Calculated properties

Within PBEsol ΔSCF on r²SCAN+rVV10 geometries, an N atom (bonded to 2 H and C, and to Si of the surface; donating an H bond to N) of intact adsorbed BuNH2 on amorphous Si3N4 with 4.3 NH2 and 4.3 NH per nm² (coverage 0.86 per nm²) (remark: not checked against measurements; one small patch, and a learned potential made the glass; the surface is metastable, as it has a lower form; a bond of the surface opens) is found to have a core-level N 1s binding-energy shift (relative to N bonded to 2 H and C in gaseous BuNH2) of 0.57 eV.
Within PBEsol ΔSCF on r²SCAN+rVV10 geometries, an N atom (bonded to 3 H, and to Ru of the surface) of intact adsorbed NH3 on pristine Ru(0001) (surface concentration Γ = 0.99 nm⁻²) (remark: not checked against measurements) is found to have a core-level N 1s binding-energy shift (relative to N bonded to 3 H in gaseous NH3, after adding the adsorbate-free surface's work function) of -0.49 eV.
An N atom (bonded to 2 H and C, and to Mo of the surface) of intact adsorbed BuNH2 on pristine Mo(110) (surface concentration Γ = 0.89 nm⁻²) was studied in r²SCAN ΔSCF on r²SCAN+rVV10 geometries (remark: not checked against measurements), where its core-level N 1s binding-energy shift (relative to N bonded to 2 H and C in gaseous BuNH2, after adding the adsorbate-free surface's work function) equals -0.13 eV, its initial-state part of the N 1s shift (relative to N bonded to 2 H and C in gaseous BuNH2, after adding the adsorbate-free surface's work function) equals 2.87 eV and its final-state (screening) part of the N 1s shift (relative to N bonded to 2 H and C in gaseous BuNH2, after adding the adsorbate-free surface's work function) equals -3.00 eV.
An N atom (in C4H13N2Si; bonded to 2 C and Si; one of 2 alike) of reacted SiH(NMe2)3 (split into C4H13N2Si (on O) and C2H6N (on Si)) on dehydrated amorphous SiO2 surface exposing strained silicon atoms and bearing 1.4 free OH groups per square nanometer (surface concentration Γ = 0.69 nm⁻²) was studied in PBEsol ΔSCF on r²SCAN+rVV10 geometries (remark: not checked against measurements; one small patch, and a learned potential made the glass; the surface is metastable, as it has a lower form; other products may be lower), where its core-level N 1s binding-energy shift (relative to N bonded to 2 C and Si in gaseous SiH(NMe2)3) equals 0.37 eV.
An N atom (bonded to 2 N, and to Ti of the surface) of intact adsorbed benzotriazole on clean (100) surface of TiN (surface concentration Γ = 0.86 nm⁻²) was studied in r²SCAN ΔSCF on r²SCAN+rVV10 geometries (remark: not checked against measurements), where its core-level N 1s binding-energy shift (relative to N bonded to 2 N in gaseous benzotriazole, after adding the adsorbate-free surface's work function) equals -3.78 eV, its initial-state part of the N 1s shift (relative to N bonded to 2 N in gaseous benzotriazole, after adding the adsorbate-free surface's work function) equals -0.06 eV and its final-state (screening) part of the N 1s shift (relative to N bonded to 2 N in gaseous benzotriazole, after adding the adsorbate-free surface's work function) equals -3.72 eV.
Within HSE06 ΔSCF on r²SCAN+rVV10 geometries, an N atom (in C4H12NSi; bonded to 2 C and Si, and to Zr of the surface) of the adsorbed product of the step O-H* + SiH2(NEt2)2 → O-SiH2(NEt2)* + HNEt2 on ZrO2(-111) (monoclinic, hydroxylated, bridging OH at 4.5 nm⁻²) (surface concentration Γ = 0.75 nm⁻²) (remark: not checked against measurements; the product may have lower forms) is found to have a core-level N 1s binding-energy shift (relative to N bonded to 2 C and Si in gaseous SiH2(NEt2)2) of 0.05 eV.
Within PBEsol ΔSCF on r²SCAN geometries, Sn on Ga's site next to a vacancy of N in wurtzite GaN in P63mc (charge +2, atom: N with 3 Ga at 1.96 to 1.97 Å and 1 Sn at 2.10 Å, 2.1 Å from the defect) (remark: such values missed their lab check) is found to have a core-level N 1s binding-energy shift (relative to the perfect crystal) of 0.78 eV.
An N atom (bonded to 1 N at 1.55 Å and 3 Si at 1.80 to 1.91 Å; 1.5 Å from the defect's centre; 6.3 Å into the amorphous Si3N4 from the interface) at an N dangling bond (backed by two Si) (charge +1; 5.3 Å into the amorphous Si3N4 from the interface) in a stack of SiO2/Si3N4 interface model 2 was studied in r²SCAN ΔSCF on HSE06 geometries (remark: atoms' shifts narrowly missed their lab check; one small model of the interface), where its core-level N 1s binding-energy shift (relative to the mean line inside the amorphous Si3N4 without the defect) equals 2.99 eV.